First-principles data

compound; system; functional; remark; ¹¹⁵In hyperfine A-tensor eigenvalue with the smallest absolute value [MHz]; indium-115 hyperfine tensor eigenvalue with the second-largest absolute value [MHz]; principal ¹¹⁵In hyperfine coupling constant of largest magnitude [MHz]
c-diindium trioxide; magnesium-on-indium substitution next to a fluorine-on-oxygen substitution, charge +1, spin 1/2, on the In site with 6 O at a mean 2.18 Å, about C1 symmetry, nucleus: In with 6 O at 2.13 to 2.30 Å, 4.83 Å from the atom with the most spin; HSE; the isotropic part lacks core polarization; -38.9; -42.4; -42.7